Simulation summary

Compound & Symmetry & Case & Functional & Remark & Result \\
\hline
K$_2$TiBr$_4$I$_2$ (001) & C2/m & 18.7 Å film & DFT-PBEsol & - & conduction band minimum below the vacuum level 4.70 eV \\
MnPdO$_4$ & C2/m & - & HISS & not the ground state & orientationally averaged effective hole mass (harmonic average) 1.706 m0; highest spin moment of any atom 2.866 Bohr magnetons \\
Al$_3$BP$_4$ & Cm & - & DFT-PBEsol & - & bulk modulus B$_0$ 97 GPa \\
Co$_5$Ni$_4$Cu$_2$Ag & Cm & - & BEEF-vdW & - & electronic DOS in a window of about ±0.4 eV centered on the Fermi energy 1.043 states/eV per atom; near-E$_F$ spin polarization -68.29 %; highest spin moment of any atom 1.674 Bohr magnetons \\
BaLaAu$_4$ & I$\bar{4}$m2 & copper on the gold site (site 1 of 2), 1 in 20 & DFT (r2SCAN) & - & electronic DOS in a window of about ±0.4 eV centered on the Fermi energy 0.503 states/eV per atom \\
Ni$_4$Si (110) & I4/m & 15.3 Å film & mBEEF & - & electronic DOS in a window of about ±0.2 eV centered on the Fermi energy 1.196 states/eV per atom \\
HfRh$_6$Ge$_3$P & P$\bar{6}$m2 & - & HISS & - & electronic DOS in a window of about ±0.4 eV centered on the Fermi energy 0.299 states/eV per atom \\
Ti$_2$MoGe$_2$Si$_4$ (001) & C222 & 19.6 Å film & hybrid DFT (HSE06) & - & theoretical energy band gap 0.00 eV \\